When Hf on Ge's site next to P on Ge's site in alpha-quartz GeO2 in P3121 (charge 0, spin 1/2, about C1 symmetry, nucleus: Ge with 4 O at 1.73 to 1.75 Å, 3.2 Å from the atom with the most spin) is calculated with DD-PBE0 on HSE06 geometries (remark: this charge is never the stable one), the e²qQ/h of ⁷³Ge is 12.6 MHz and the site spin magnetisation (Voronoi-cell integration) is 0.014 electrons.